First-principles data

[r²SCAN+rVV10 on rev-vdW-DF2 geometries] Cu(100) (clean surface), ordered monolayer of the thiol C2H6S (R-SH → RS* + ½ H2, R = ethyl), 4.51 molecules per nm², 2 per cell (remark: this kind of calculation missed its lab check; without the metal adatoms that real thiolates bind; such changes were mostly too negative): WF shift vs. uncoated substrate = -1.36 eV